BeCdSe<sub>2</sub> in No. 31, (100) surface plane, film 11.7 angstroms in thickness | r2SCAN | electron affinity (EA) 3.62 eV